When Ba4AgCu3S4F4 in P4/nmm is calculated with HSE, the magnetic moment per atom is 0.00 μB/atom.